First-principles data

compound	symmetry	theory	atomic volume [Å³/atom]
PtZn2Ge	P63/mmc, no. 194	PET-OMat-S (machine-learned potential)	16.5